Calculated properties

formula, symmetry, system, theory, remark, result
rhombohedral InSbTe₂, "R3̄m, #166", -, GGA-PBEsol, -, elastic modulus C33 47.97 GPa; elastic modulus C44 43.11 GPa; Poisson's ratio (Voigt–Reuss–Hill average) 0.260
rhombohedral CdZn₃S₃Te, "R3m, #160", "neutral Cd_Zn defect, 32-atom supercell", HSE, -, mean radial shift ⟨Δr⟩ of the defect's first neighbours (negative if inward) 0.150 Å; displacement d_max of the most displaced host atom 0.158 Å
orthorhombic Nb₂RuPd₅, "Pbam, #55", "neutral Ru_Nb defect, 32-atom supercell", r²SCAN, -, N(E) within ~0.4 eV of E_F 0.628 states/eV per atom
Ir3CuAl4, P4/mmm, -, GGA-PBEsol, -, frequency of the lowest Γ-point optical mode (negative values denote imaginary frequencies) 74.88 cm⁻¹
hcp Ru, P63/mmc, "Hf substituting for Ru, 1 in 36", HSE, -, ΔE_sub -0.6 eV
tetragonal Ag₄TeSe₅, "I4/m, #87", "Cl_Se defect (next to 5 Ag and 1 Te), 1 out of 15", r²SCAN, -, a-axis length 8.888 Å; unit cell dimension c 5.575 Å; average distance from the dopant site to its 6 nearest neighbors 2.865 Å; relative change in mean atomic volume 0.783 %
LaPd4Ge2, P42/mnm, -, r²SCAN, -, atomic volume 18 Å³/atom
ZnSeO3, Pnma, "Bi substituting for Zn, 1 in 8", r²SCAN, -, total magnetization of the cell 1 μB; largest local spin magnetic moment μ_spin 0.183 μB
hexagonal Zr₆MnIn₂, "P6̄2m, #189", -, HSE, -, N(E) within ~0.4 eV of E_F 0.816 states/eV per atom
ZrTiS₂Se₂, -, ultrathin sheet, rev-vdW-DF2, doubtful: it includes the strain energy of another functional's geometry, ΔE_mix vs. isostructural 2D TiSSe and 2D ZrSSe 23.41 meV/atom
ZrSeTe, P63mc, "sheet, 5 layers", HSE06+D3(BJ), -, computed bandgap 0.2 eV
monoclinic BaAg₂SiS₂Te₂, "C2, #5", "(100) face, 17.8 Å thick film", GGA-PBEsol, "doubtful: the cells may differ in a second way, such as a distortion that only some of them made, so their differences needn't come from the stated change", surface formation energy 0.2 J/m2
cubic Ba₂LaRuS₆, "Fm3̄m, #225", -, r2SCAN+D3(BJ)-ATM, not the ground state, magnetic moment 0.3 Bohr magnetons per atom
tetragonal CsKPdH₄, "I4̄m2, #119", "neutral Hᵢ defect, 56-atom supercell", AM05, -, total magnetization of the cell 1 μB; largest local spin magnetic moment μ_spin 0.311 μB
rhombohedral La₈PtAs₃Te₄, "R3̄m, #166", "neutral Teᵢ defect, 32-atom supercell", GGA-PBEsol, -, N(E) within ~0.4 eV of E_F 0.513 states/eV per atom
rhombohedral Y₈As₄PSe₃, "R3̄m, #166", "neutral V_Y defect (next to 3 As, 1 P and 2 Se), 32-atom supercell", r²SCAN, -, N(E) within ~0.4 eV of E_F 0.188 states/eV per atom
tetragonal Sc₄SiTe₃, "I4/mmm, #139", "(100) face, 11.4 Å thick film", r²SCAN, -, surface formation energy 0.4 J/m2
orthorhombic Nb₅Si₃, "Fmmm, #69", "Au_Si defect (site 2 of 3), 1 out of 12", r²SCAN, -, a-axis length 9.367 Å; b-axis lattice constant 9.350 Å; unit cell dimension c 11.94 Å; average distance from the dopant site to its 9 nearest neighbors 2.680 Å; relative change in mean atomic volume 1.458 %
rhombohedral Sc₂Pd₄ZnIn, "R3̄m, #166", "(101̄0) face, 6.5 Å thick film", PET-OMAD-S (machine-learned potential), -, surface formation energy 1.5 J/m2
rhombohedral CoO₈Cl₂, "R3̄, #148", "ultrathin sheet, 2-layer", HISS, -, electron affinity 3.9 eV
Ta2RuCoSi2, R-3m, -, r²SCAN, -, a-axis length 3.931 Å; unit cell dimension c 21.72 Å; theoretical density 9.906 g/cm³; nearest-neighbor distance averaged over all atoms 2.489 Å; minimum distance between any two atoms 2.487 Å
calcite-type TiBO₃, -, -, PBEsol+DMFT, -, maximum dynamically screened moment of a d shell in the paramagnetic state 0.977 μB; highest instantaneous on-site magnetic moment of the d electrons 1.314 μB
tetragonal MnPd₃Zn₄, "P4/mmm, #123", -, BEEF-vdW, -, atomic volume 15 Å³/atom
hexagonal ScZr₈, "P6/mmm, #191", "(101̄0) face, 7.4 Å thick film", r2SCAN+SOC, -, N(E) within ~0.2 eV of E_F 1.654 states/eV per atom